## Si diffusion along the Σ11 symmetric tilt grain boundary of fcc Ir with boundary plane (113) and tilt axis [1-10]
PBEsol results
remark: the same calculation in r2SCAN missed its lab check
activation energy including any defect formation (along [1-10]): 3.00 eV
activation energy including any defect formation (along [33-2]): 3.53 eV
activation energy in the easiest direction minus the bulk's: -0.60 eV
activation energy in the easiest direction minus the bulk's, plus the segregation energy: -1.14 eV

## wurtzite AlN in P63mc, O on N's site next to Ti on Al's site, charge +1, spin 1/2, about Cs symmetry, nucleus: Al with 3 N at 1.85 to 1.88 Å and 1 O at 1.93 Å, 3.08 Å from the atom with the most spin
HSE06 results
remark: the isotropic part lacks core polarization
isotropic ²⁷Al hyperfine coupling a: 4.21 MHz
axial ²⁷Al hyperfine coupling b (A∥ = a + 2b): 0.53 MHz